First-principles data

Crystal & Symmetry & Theory & Energy released on N$_2$ uptake [eV per molecule] \\
\hline
tetragonal NdAuSb$_2$ & P4/nmm & r²SCAN+rVV10 & 0.22 \\